[HSE06] intermetallic AgIn₁₂Bi₆ (No. 148), (0001) surface plane, t_film = 9.2 Å (remark: doubtful: it includes the strain energy of another functional's geometry): surface energy = 0.33 J/m²
[r2SCAN] Cs₂CeCl₆ (dicesium cerium hexachloride) (No. 164), (0001) surface plane, t_film = 12.0 Å: surface energy = 0.08 J/m²
[PET-MAD-S 1.6 (machine-learned potential)] Ti2Nb3N5 (C2/m), (100) surface, 10.2 Å film: surface energy = 1.51 J/m²
[PBEsol] intermetallic SrTiIr (No. 129), (100) surface plane, t_film = 8.6 Å: surface energy = 1.23 J/m²